DFT results

NiSi (space group No. 62), freestanding 3-nm-thick (010)-oriented thin film, 18 atomic layers by RPBE on rescaled r²SCAN geometries (remark: this method missed its lab check on elements' work functions) => Φ 4.65 eV
adlayer of Cp on Si-terminated hexagonal MoSi2(10-11), 1.78 nm² cell by rev-vdW-DF2 (remark: lies above a mixture of thinner and denser layers in rev-vdW-DF2) => work function Φ at 1.1 nm⁻² 4.22 eV, mean atoms-in-molecules (Bader) net charge per adsorbate at 1.1 per square nanometre -1.58 e
molecularly adsorbed 1,3-cyclohexadiene on Ru (101̄5), 1.35 nm² cell, chd: 1,3-cyclohexadiene by rev-vdW-DF2 (remark: a forced packing, past saturation) => work function Φ at 3.7 nm⁻² 3.40 eV, mean atoms-in-molecules (Bader) net charge per adsorbate at 3.7 per square nanometre -0.46 e
CH₃C/Mo(110), 1.12 nm² cell by rev-vdW-DF2 => work function Φ at 5.3 nm⁻² 4.02 eV, mean atoms-in-molecules (Bader) net charge per adsorbate at 5.3 per square nanometre -0.86 e, work function Φ at 7.1 nm⁻² 4.06 eV, mean atoms-in-molecules (Bader) net charge per adsorbate at 7.1 per square nanometre -0.85 e, work function Φ at 8.0 nm⁻² 3.96 eV, mean atoms-in-molecules (Bader) net charge per adsorbate at 8.0 per square nanometre -0.84 e
F adatom overlayer on Co/Si-terminated CoSi₂(110), 1.21 nm² cell by rev-vdW-DF2 (remark: the surface itself rearranges; lies above a mixture of thinner and denser layers in rev-vdW-DF2) => work function Φ at 7.4 nm⁻² 6.22 eV, mean atoms-in-molecules (Bader) net charge per adsorbate at 7.4 per square nanometre -0.84 e
BH/Rh(211), 1.07 nm² cell by rev-vdW-DF2 (remark: the surface itself rearranges) => work function Φ at 23.4 nm⁻² 4.66 eV, mean atoms-in-molecules (Bader) net charge per adsorbate at 23.4 per square nanometre 0.11 e
epitaxial Zr strained to the in-plane lattice of Nb(100), 3 monolayers by r²SCAN+rVV10 => surface work function 4.02 eV, nearest-neighbour distance between first-layer atoms and substrate Nb atoms 2.98 angstrom, magnitude of the Hirshfeld spin population N↑ − N↓ per atom in the top layer 0.57 μ_B, top-layer d-band center, εd − EF 1.42 eV
initially bare Ir(100), after adsorbing 20.4 H per nm², 1.18 nm² cell by RPBE//r²SCAN+rVV10 (remark: r2SCAN+rVV10 missed its lab check on level shifts) => electron work function 4.91 eV, change in surface work function compared with the surface before modification -0.49 eV
NbSi₂ (space group No. 180), freestanding NW (wire axis ∥ [21̄1̄0], D = 0.48 nm), 6 atoms per repeat, as Nb2Si4 by RPBE on rescaled r²SCAN geometries (remark: this method missed its lab check on elements' work functions; partly reconstructed from the ideal cut; counted from a Fermi level inside its gap) => Φ 4.21 eV
Al-terminated Al₃Ti(110) with an adlayer of CH₃O, 1.4 nm² cell by rev-vdW-DF2 (remark: the surface itself rearranges; may be far too high, as forms that rebuild the surface were set aside) => work function Φ at 12.9 nm⁻² 2.52 eV, mean atoms-in-molecules (Bader) net charge per adsorbate at 12.9 per square nanometre -0.91 e
Si-terminated NiSi₂(111) with an adlayer of SiF, 1.15 nm² cell by rev-vdW-DF2 => work function Φ at 10.4 nm⁻² 5.92 eV, mean atoms-in-molecules (Bader) net charge per adsorbate at 10.4 per square nanometre 0.07 e, work function Φ at 12.2 nm⁻² 6.51 eV, mean atoms-in-molecules (Bader) net charge per adsorbate at 12.2 per square nanometre 0.07 e
an adlayer of OH on Ni(111), 0.85 nm² cell by rev-vdW-DF2 => work function Φ at 9.4 nm⁻² 4.72 eV, mean atoms-in-molecules (Bader) net charge per adsorbate at 9.4 per square nanometre -0.51 e